Si dangling bond (backed by three C) with added Cl near the interface of nitrided SiO2 on the polar faces of 4H-SiC, interface 1 of nitrided SiO₂ on Si-face 4H-SiC (0001), 0.7 Å into the 4H-SiC | r²SCAN (remark: one site in one model; the site was built around H, so may be tight; a lower structure may be missing; not checked against measurements) | passivation energy E_pass vs. Cl₂ molecules at EF = Ev + Eg/2 of 4H-SiC (exothermic if negative) -3.04 eV | defect passivation reaction energy from HCl evolving 1/2 H₂, exothermic negative, EF at midgap of 4H-SiC -2.07 eV
Si dangling bond (backed by three O) with added Cl near the interface of SiO2 on Si0.75Ge0.25(001) strained to Si, 3.6 Å from interface 2 on the amorphous SiO₂ side | HSE06 (remark: one site in one model; the site was built around H, so may be tight; a lower structure may be missing; not checked against measurements) | ΔE_rxn for passivation at EF = (EC + EV)/2 of Si₀.₇₅Ge₀.₂₅ (molecular Cl₂ reservoir, negative = exothermic) -3.61 eV | defect passivation reaction energy from HCl evolving 1/2 H₂, exothermic negative, EF at midgap of Si₀.₇₅Ge₀.₂₅ -2.64 eV